{"formula": "Al-substituting Cl at the [001] symmetric tilt Σ5 (210) grain boundary in CsCl-type RuAl", "case": "one solute atom per 1.19 nm²", "xc": "RPBE", "remark": "not checked against measurements", "solute segregation energy to the energetically preferred site from a substitutional site in bulk RuAl (negative if bound) [eV]": -1.20}